Task: estimate the DFT (r2SCAN) result for the (102) surface of YMoN2 in Pnma.
Answer: surface energy σ 2.03 J/m2

Task: estimate the DFT (r2SCAN) result for the (310) surface of LuAsO4 in I41/amd.
Answer: surface energy σ 0.92 J/m2

Task: estimate the DFT (r2SCAN) result for the (100) surface of Ga16MoTe7Se32 in I4/m.
Answer: surface energy σ 0.26 J/m2

Task: estimate the DFT (r2SCAN) result for the Pt3Be2 (11-20) surface in P-3m1, No. 164.
Answer: surface energy σ 2.10 J/m2

Task: estimate the r2SCAN+rVV10 result for the Cu2GeTeSe2 (100) surface in Imm2, No. 44.
Answer: surface energy σ 0.48 J/m2

Task: estimate the r2SCAN+rVV10 result for the Ag2InBSe4 (100) surface in I-4, No. 82.
Answer: surface energy σ 0.68 J/m2

Q: What does r2SCAN+rVV10 give for the BaLa2ZnS5 (112) surface in I4/mcm, No. 140 (remark: may be polar)?
A: The surface energy σ is 1.04 J/m2.

Q: What does DFT (r2SCAN) give for the Zr2NbGe2 (100) surface in P4/mbm, No. 127?
A: The surface energy σ is 2.13 J/m2.

Q: What does r2SCAN+rVV10 give for the TaVC (01-13) surface in P3m1, No. 156?
A: The surface energy σ is 3.35 J/m2.

Q: What does r2SCAN+rVV10 give for the Mg2Be17 (10-11) surface in R-3m, No. 166?
A: The surface energy σ is 1.85 J/m2.

Task: estimate the r2SCAN+rVV10 result for the Ag2CdSiTeSe3 (111) surface in Cm, No. 8.
Answer: surface energy σ 0.42 J/m2

Q: What does DFT (r2SCAN) give for the Nd2Ru3Pd (0001) surface in R-3m, No. 166?
A: The surface energy σ is 1.41 J/m2.

Q: What does DFT (r2SCAN) give for the ZrNiIr (11-20) surface in P63/mmc, No. 194 (NSP calculation)?
A: The surface energy σ is 2.17 J/m2.

Q: What does DFT (r2SCAN) give for the gamma-CuBe (110) surface?
A: The surface energy σ is 1.96 J/m2.

Q: What does r2SCAN+rVV10 give for the Sr4Zr3TiO12 (100) surface in I4mm, No. 107?
A: The surface energy σ is 1.32 J/m2.

Q: What does DFT (r2SCAN) give for the La2Ni3Ir (10-11) surface in R-3m, No. 166 (NSP calculation)?
A: The surface energy σ is 1.27 J/m2.